Simulation summary

Q: What does DD-r2SCAN give for W on Hf's site next to interstitial H in HfZrO4 in Pc (net spin 1 μB at charge 0 and 2 μB at charge -1, in a metastable form at charge 0) (remark: the host also self-traps holes; such values missed their lab check)?
A: The vertical transition energy for radiative hole capture, initial charge state -1 is 3.09 eV and the vertical photoionisation energy for hole release from charge state 0 is 5.36 eV.

Task: estimate the r2SCAN+rVV10 result for an orthorhombic (Pca2_1) HfO$_2$(001) ferroelectric capacitor with N-terminated ZrN(111) electrodes at zero bias (8 cation planes thick, rock-salt ZrN strained to fit the film, abrupt single-domain model, polarization counted from cubic fluorite) (remark: this method missed its lab check; the electrode is strained by up to 6.9%; an electrode reconstructed; includes any change in the interface's bonding).
Answer: change in electron barrier height on polarisation reversal (pointing away from the electrode minus towards it) -1.52 eV and effective screening length λ$_{eff}$ -0.095 Å

Task: estimate the rev-vdW-DF2 result for a single V adatom on TiN(111), with a full layer of O in the places of the next N (remark: the same calculation in r2SCAN+rVV10 missed its lab check on barriers; functionals disagree on its spin; an idealized termination).
Answer: lowest hopping diffusion barrier 1.027 eV

Task: estimate the rev-vdW-DF2 result for substitutional Ga at the B site with an adjacent H adatom in a freestanding h-BN monolayer (remark: the conduction band edge is a weakly bound state; such values missed their lab check).
Answer: trap depth E$_c$ − E$_t$ (0/+) 4.08 eV and trap depth E$_c$ − E$_t$ (-/0) 2.54 eV

Q: What does r2SCAN+rVV10 give for a shorted metal/ferroelectric/metal capacitor with P4mm BaTiO$_3$ (001) on SrO-ended SrRuO$_3$(001) (bottom) and under SrO-ended SrVO$_3$(001) (top) (17 cation planes thick, ending in TiO2, cubic perovskite SrRuO3 and cubic perovskite SrVO3 strained to fit the film, abrupt single-domain model, polarized away from the top interface, reached by spontaneous reversal from the opposite polarity, planes counted from the interface that the polarization points away from) (remark: not checked against measurements)?
A: The cation ⟨q$_{Bader}$⟩ in cation layer 13 is 2.29 e, the cation ⟨q$_{Bader}$⟩ in cation layer 14 is 1.56 e, the cation ⟨q$_{Bader}$⟩ in cation layer 15 is 2.29 e, the cation ⟨q$_{Bader}$⟩ in cation layer 16 is 1.56 e and the cation ⟨q$_{Bader}$⟩ in cation layer 17 is 2.28 e.

Task: estimate the rev-vdW-DF2//r2SCAN+rVV10 result for the reaction O-H* + Zr(NEtMe)4 → O-Zr(NEtMe)3* + HNEtMe (first ligand exchange) on a-InGaZnO$_4$ at a surface coverage of 6.9 OH/nm² (1.16 nm² cell) (remark: not checked against measurements; crowded by its periodic images; one patch of a glass that a learned potential made).
Answer: energy change on reactant adsorption (adsorbed minus separated) -2.11 eV

Task: estimate the r2SCAN+rVV10 result for one adsorbed B atom on an Nb(110) substrate.
Answer: d$_{min}$(adatom–Nb) at the saddle point of the lowest-energy hopping path 2.12 Å, height h at the TS of the most favorable hop, above the top atom of the clean surface 1.26 Å, QTAIM (Bader) charge at the saddle point of the lowest-barrier hop -0.95 e and magnitude of the adatom's Hirshfeld spin moment at the transition state of the lowest-barrier hop 0.00 μ_B

Task: estimate the r2SCAN result for an In atom (bonded to 5 O and 1 H; to 6 O without the defect; 1.93 Å from the defect) at an O vacancy holding two H (charge 0; as two H on metals; the missing O was bonded to 2 In and 2 Zn; nearest metals In at 2.2 Å, In at 2.2 Å, Zn at 2.4 Å, Zn at 3.1 Å and Zn at 3.1 Å) in In-Ga-Zn oxide (amorphous, 2:1:3 metal atomic ratio) (remark: not checked against measurements; a learned potential made the glass; with the core hole its sign may differ).
Answer: In 1s BE shift (initial state only) vs. mean In BE of the defect-free film -0.26 eV and initial-state contribution to the In 1s binding energy shift, referenced to the same atom with no defect present 0.11 eV

Task: estimate the r2SCAN result for the recoil ejection of F from the surface of initially clean Al(110) surface with F at a coverage of 8.9 × 10¹⁴ cm⁻² (kick along the outward normal to the F atom, which has 1 F-Al bond to the surface and is outermost, 0.90 nm² cell at 0 K) (remark: this method missed its lab check on differences between elements' cohesive energies).
Answer: E$_{removal}$ (neutral F to infinite separation, unrelaxed) 7.12 eV

Q: What does DD-r2SCAN give for V$_\text{S}$ in 2H-molybdenum disulphide in P6$_3$/mmc, hexagonal (net spin 0 μB at charge 0 and 1 μB at charge -1) (remark: may be a broken-symmetry spin state; such barriers missed their lab check, and real ones can be far lower)?
A: The non-radiative electron-capture barrier by Marcus theory, starting from charge state 0 is 0.84 eV, the classical barrier to hole trapping by the defect in charge state -1, from configuration-coordinate curves is 2.26 eV and the Marcus barrier for hole capture in charge state -1 is 1.30 eV.

Task: estimate the r2SCAN+rVV10 result for a Cl atom (in Cl4Si2; bonded to Si; one of 4 alike) of reacted Si2Cl6 (split into Cl4Si2 (on O) and 2 × Cl (on Hf)) on hydroxylated monoclinic ($\bar{1}$11) HfO$_2$ with surface densities of 2.3 × 10¹⁴ cm⁻² terminal OH, 2.3 × 10¹⁴ cm⁻² bridging OH and 2.3 × 10¹⁴ cm⁻² H$_2$O (coverage 0.76 per nm²) (remark: other products may be lower).
Answer: Cl-Si bond distance 2.05 Å and height along the surface normal, measured from the adsorbate-free slab's topmost heavy atom 3.5 Å

Q: What does HSE06 give for an O vacancy holding one H (charge 0; as H on metal; the missing O was bonded to 1 In and 2 Ga; nearest metals Ga at 1.9 Å, In at 2.2 Å, Ga at 2.3 Å, Ga at 3.1 Å and Ga at 3.5 Å) in amorphous In-Ga-O with In:Ga = 1:5 (remark: not checked against measurements; a learned potential made the glass; a separate and much higher structure than the next lower charge's)?
A: The energy measured from the midpoint of the two neighbouring charge states' energies (never thermodynamically stable if positive) is 2.02 eV.

Q: What does r2SCAN give for vacancy-assisted rhodium migration in Al$_3$Ru$_2$ in I4/mmm, tetragonal (on Ru's site, paired with a vacancy of Ru) (remark: not checked against measurements)?
A: The E$_b$(solute–vacancy), with E$_b$ > 0 for attraction is 0.07 eV.

Q: What does LAK on r2SCAN geometries give for an O atom (bonded to 3 In and 1 Zn; 3.91 Å from the defect) at an O vacancy (charge 0; the missing O was bonded to 4 In; nearest metals In at 1.4 Å, In at 2.0 Å, In at 2.4 Å, In at 2.8 Å and Zn at 3.7 Å) in amorphous In-Zn oxide (In:Zn = 2:1) (remark: such values missed their lab check; a learned potential made the glass; the sign means little, as η is near 1)?
A: The nuclear quadrupole coupling constant C_Q of ¹⁷O is -3.07 MHz.

Task: estimate the transition-state theory on r2SCAN+rVV10 result for the reaction W-O + HF → W-F + H-O of one molecule with one W-O bond in amorphous WO3 (at one 1.71 Å bond picked for a low transition state, with the attacked W bonded to 5 O, and the leaving O to 1 W) (remark: not checked against measurements; a learned potential made the glass; its cells are open ones, with large voids; may be several orders of magnitude too high; the search is unsure in glasses with a metal; rough, as the saddle's unstable mode wasn't resolved; the attacked bond doesn't fully break; a higher saddle may lie on the way; no tunnelling or back reaction).
Answer: base-10 logarithm of the unimolecular rate constant in s⁻¹ for reaction of the pre-reactive complex at 25 °C 10.9 and log₁₀ k$_{eff}$ (effective rate per bond in s⁻¹, equilibrium with 1 bar gas, 25 °C) 10.9

Q: What does r2SCAN give for an isolated 0.42 nm thick (10$\bar{1}$1) slab of Re (rhenium) in P6$_3$/mmc, hexagonal (4 atomic layers, both faces Re-terminated and cut 0.35 Å above the next layer) (remark: this method missed its lab check on elements' work functions)?
A: The workfunction ϕ is 4.83 eV.

Task: estimate the CCSD(T)//ωB97X-D3(BJ) result for the gas-phase dissociative ionization e⁻ + ReOF5 → ReF5⁺ + O + 2 e⁻ (remark: not checked against measurements; some of this molecule's thresholds have a large triples correction).
Answer: E$_{th}$ (thermochemical, 0 K) 15.47 eV

Task: estimate the PBEsol result for the band of the bend of NH bonded to Hf and Si (one mode per cell) at the reacting site after the step N-H* + HfCl4 → N-HfCl3* + HCl on β-phase Si$_3$N$_4$ (10$\bar{1}$0) surface with areal densities of 4.5 NH$_2$/nm² and 4.5 NH/nm² (1.3 nm² cell) (remark: not checked against measurements; the product may have lower forms; rough, from few k-points).
Answer: sum of the two in-plane components of the infrared intensity per cell 430 km/mol

Q: What does PBEsol give for the band of the Si-O stretch of OH bonded to Si (the lower in wavenumber of 2 such; one mode per cell) at the reacting site after the step O-H* + O-Hf(OH)3* → (O)2Hf(OH)2* + H2O (earlier: HfCl4 binds at O-H and loses Cl as HCl, then H2O replaces the grafted group's Cl with OH, releasing HCl (three times)) on amorphous SiO2 with 4.1 OH per nm² (1.5 nm² cell) (remark: one small patch, and a learned potential made the glass; the product may have lower forms)?
A: The avg. bond length (stretching bonds) is 1.601 Å.

Q: What does PBEsol give for the step along [001] on the (110) surface of Ir in Fm-3m (unreconstructed, one layer high, from the vicinal (210) surface with terraces 4.1 Å wide) (remark: the same calculation in r2SCAN+rVV10 missed its lab check)?
A: The ledge formation energy per edge repeat unit is 383 meV and the ledge energy per unit length is 99.8 meV/Å.

Q: What does RPBE + transition-state theory with a kT/h prefactor give for an intact Hf–O bond close to the HfO$_2$/Si(001) interface (1.7 Å into the amorphous HfO2 from interface 1, the upper (001) face of Si against HfO2, total charge 0, reaction: Hf-O + NH3 → Hf-NH2 + H-O) (remark: one path at one site in one model; the bonds that change differ from those named; not checked against measurements)?
A: The log10 of the ZPE-corrected forward rate constant in s⁻¹ at 125 °C is -6.8, the log10 of the ZPE-corrected forward rate constant in s⁻¹ at 400 °C is 1.5, the base-10 logarithm of the reverse rate constant (s⁻¹) including zero-point energy at 125 °C is 7.2 and the base-10 logarithm of the reverse rate constant (s⁻¹) including zero-point energy at 400 °C is 9.8.

Task: estimate the rev-vdW-DF2 result for the reaction SiHCl$_3$* → SiCl$_3$* + H* on Ru/Si-terminated CsCl-type RuSi(110) with 2.1 trimethylenemethane (tmm) per nm² preadsorbed (0.97 nm² cell, tmm: trimethylenemethane) (remark: this method missed its lab check on clean surfaces' barriers; a lower path may have been missed; any barrier to entering the layer is left out).
Answer: transition-state level on the energy profile, with the gas-phase reactant as zero -0.37 eV

Q: What does rev-vdW-DF2 give for solid C4HF10Sb (SMILES FC(F)(F)[C](F)(F)[SbH][C](F)(F)C(F)(F)F) (molecular crystal, space group P21/c, 4 formula units per primitive cell, an ordered model of a disordered crystal) (remark: this method missed its lab check on differences between like compounds; probably too high, as the crystal has no thermal expansion or disorder)?
A: The ΔS$_{subl}$ (T = 298 K, P = 1 bar) is 200 J/(mol K).

Q: What does PBE0-D3(BJ)//ωB97X-D3(BJ) give for the gas-phase protolysis TaH3Cp2 + CH3SH → TaH3(CH3S)Cp + CpH (remark: the same calculation in ωB97M-V missed its lab check on transition metals' reaction enthalpies)?
A: The reaction enthalpy ΔH$_r$ (298 K) is 111.2 kJ mol⁻¹.

Q: What does r2SCAN give for Ti$_\text{Ga}$ in zinc-blende gallium(III) arsenide (neutral, 1 unpaired electron)?
A: The off-centre shift of titanium relative to the lattice site is 0.01 Å.

Q: What does rev-vdW-DF2 give for adsorbed I atom on C$_2$H$_5$-precovered Ru(0001), C$_2$H$_5$ precoverage 4.9 × 10¹⁴ cm⁻² (1.02 nm² cell) (remark: the layer has a lower arrangement that the search missed; the search may have missed a lower arrangement of the layer)?
A: The d(I_ads–Ru_surf), shortest is 2.73 Å.

Task: estimate the rev-vdW-DF2//r2SCAN+rVV10 result for the reaction AlCl3 → AlCl2* + Cl* (dissociative adsorption) on clean (111) surface of Cu (0.88 nm² cell) (remark: not checked against measurements).
Answer: energy of adsorption before reaction, with negative values for bound states -1.23 eV and E$_{rxn}$ (product vs. separated reactants) -1.10 eV

Task: estimate the r2SCAN on HSE06 geometries result for the N$_\text{O}$-N$_\text{O}$ complex in rutile germania (charge -1, spin 1/2, about C1 symmetry, nucleus: O with 3 Ge at 1.86 to 2.00 Å, 2.68 Å from the atom with the most spin).
Answer: ¹⁷O nuclear quadrupole coupling e²Qq/h 7.70 MHz and integrated spin magnetization in the atom's Voronoi volume 0.014 electrons

Task: estimate the B2GP-PLYP-D3(BJ)//ωB97X-D3(BJ) result for the gas-phase dissociation ZrH(vinyl)3 → ZrH(vinyl)2 + C2H3 (remark: not checked against measurements).
Answer: dissociation energy at 0 K 3.52 eV

Task: estimate the vdW-DF2 result for Cl$_2$ adsorbed on the clean Pd(111) surface (coverage 0.95 per nm², reacted: split into 2 × Cl (on Pd), 1 Cl-Cl bond opened).
Answer: length of the shortest adsorbate-to-surface Cl-Pd bond 2.55 Å

Q: What does RPBE//r2SCAN+rVV10 give for the initially bare InP(110) surface at HCl coverage of 6.1 nm⁻² (1.47 nm² cell) (remark: a rebuilt layer, which a real surface needn't reach; r2SCAN+rVV10 missed its lab check on level shifts)?
A: The E$_{vac}$(modified) − E$_{vac}$(unmodified), each relative to the potential deep in the slab is 1.63 eV.

Task: estimate the RPBE on r2SCAN geometries result for vacancy-assisted rhodium migration in TaB$_2$ (tantalum diboride) in P6/mmm, hexagonal (on Ta's site, paired with a vacancy of Ta) (remark: not checked against measurements; activation energies built on it missed their lab check).
Answer: migration barrier within the (001) plane 4.45 eV, upper-bound activation energy for migration in three dimensions 7.33 eV and highest saddle-point energy for solute jumps, relative to the most stable solute–vacancy pair 1.35 eV